Computed values

Q: What does DFT (r2SCAN) give for InGaSe3 [P61]?
A: The volume per atom is 27.3 A^3/atom.

Q: What does DFT (r2SCAN) give for MgZnSiP3 [Cc]?
A: The volume per atom is 20.6 A^3/atom.